Calculated properties

At the PBEsol molecular dynamics level, one impact of a neutral 8 eV He atom on clean (100)-oriented tungsten surface (normal incidence, impact line 1.87 Å from a top W atom and 0.60 Å from another W atom 1.5 Å below the top, slab at 0 K) (remark: not checked against measurements; the slab relaxed to another structure in this functional; one trajectory, not a mean) shows a maximum depth d_max of He below the topmost host atom (negative above it) of 0.31 Å and a peak slab-atom recoil energy of 0.48 eV.